Simulation summary

In the lab, Ru (hexagonal close packed, P63/mmc) shows a work function of 4.71 eV. With LDA, we obtain for a (110)-oriented surface of face-centered cubic Ru (slab thickness = 16.0 Å) a work function of 4.71 eV.

Calculations on Nb₄NiPt (P2/m) with RPA@r²SCAN yield an energy of mixing from Nb2Pt and Nb2Ni in the Fmmm structure of -15.25 meV/atom.

With MACE-MPA-0 (machine-learned potential), we obtain for a neutral vacant O site (Va_{O}) (site 12 of 12) in CdGa₅Al₅O₁₆ (Cm) (27-atom supercell, referenced to the pure elements) a formation energy of 4.79 eV.

With SOGGA, we obtain for a neutral Br vacancy (next to 2 Ca and 1 Hg) in Ca2HgBr6 (C2/m) (27-atom cell) (remark: doubtful) a net spin moment of the cell of 0.498 μB and a largest spin moment on one atom of 0.146 μB.

With rev-vdW-DF2, we obtain for ordered SnSe₀.₈₇₅S₀.₁₂₅ (P1) a volume of 26.8 Å³ per atom.

With PBEsol, we obtain for the (11-20) surface of Mg2SeTe (R3m) (10.9 Å film) an electron affinity of 3.53 eV.

Calculations on Cl substituting for Te (Cl_{Te}) (site 2 of 2) in Y₈As₃Te₄S (R3̄m) (with 25% chlorine) with PBEsol yield a density of states within about 0.4 eV of the Fermi level of 0.401 states/eV per atom.

Calculations on a sheet of ZrSnS₄ (P2₁/m) (number of layers: 1) with r²SCAN+D3(BJ) yield an electron affinity of 5.29 eV.

Calculations on a (110)-oriented surface of Heusler TiCu₂Al (slab thickness = 6.3 Å) with HSE06 (remark: doubtful: it includes the strain energy of another functional's geometry) yield a surface energy of 1.96 J/m².

With BLYP, we obtain for the (100) surface of LaNiGe (P4/nmm) (8.4 Å film) a density of states within about 0.2 eV of the Fermi level of 0.858 states/eV per atom.

Calculations on a neutral vacant Si site (Va_{Si}) in Ta₄AlSi (P4/mcc) (periodic cell with 24 atoms) with r2SCAN yield a density of states within about 0.4 eV of the Fermi level of 0.583 states/eV per atom.

Calculations on the (001) surface of NiV2O6 (C2/c) (5.3 Å film) with PBEsol+DMFT yield a largest lasting moment of a d shell in the paramagnet of 1.891 μB and a largest instantaneous moment of a d shell of 1.927 μB.

Calculations on Zn substituting for Pd (Zn_{Pd}) in RhCoPd₂As₂ (P4̄m2) (1 out of 8) with r2SCAN yield a density of states within about 0.4 eV of the Fermi level of 0.383 states/eV per atom.

Calculations on the (10-10) surface of CrRh5 (P-62m) (12.0 Å film) with MACE-MPA-0 (machine-learned potential) yield a surface energy of 2.62 J/m².

With r2SCAN, we obtain for Al2TeS (P4/mmm) a calculated band gap of 0.00 eV.

Calculations on SnGe3CSi7 (Cm) with PBEsol yield a density of states within about 0.4 eV of the Fermi level of 0.131 states/eV per atom and an energy of mixing from SnGe4Si7 and SnC4Si7 in the Cm structure of 80.50 meV/atom.

Calculations on O substituting for F (O_{F}) in Rb₂NbF₆ (P3̄m1) (with 5.56% oxygen) with PBEsol+DMFT (remark: doubtful: the cells may differ in a second way, such as a distortion that only some of them made, so their differences needn't come from the stated change) yield a largest lasting moment of a d shell in the paramagnet of 0.014 μB and a largest instantaneous moment of a d shell of 1.233 μB.

Calculations on ordered Mg₀.₂₅Cd₀.₂₅Hg₀.₅Te (I4̄2m) with N12 yield a calculated widest gap near the Fermi level of 0.269 eV and a calculated gap between filled and empty levels of 0.269 eV.

Calculations on SnSi3Ge4 (Fmm2) with PBEsol yield a calculated widest gap near the Fermi level of 0.385 eV and a calculated gap between filled and empty levels of 0.385 eV.

Calculations on PdSnSe₄ (P2₁/c) with LDA (remark: doubtful: it includes the strain energy of another functional's geometry) yield a formation energy of -0.22 eV per atom.

With r2SCAN, we obtain for RuAlGa (Fdd2) (remark: doubtful: two programs disagree under PBEsol) an energy of mixing from RuAl2 and RuGa2 in the Fddd structure of -18.20 meV/atom.

With HSE12s+SOC, we obtain for a (112̄0)-oriented surface of ordered Ta₀.₅Nb₀.₅C (R3m) (slab thickness = 9.3 Å) (remark: doubtful: it includes the strain energy of another functional's geometry) a surface energy of 3.67 J/m².

Calculations on the (10-10) surface of Sc3IrGa2Al3 (P-62m) (17.2 Å film) with PBEsol yield a surface energy of 1.79 J/m².

With OFR2, we obtain for W substituting for Nb (site 1 of 2) in NbMo3N4 (P3m1) (16.7% W) a density of states within about 0.4 eV of the Fermi level of 0.372 states/eV per atom.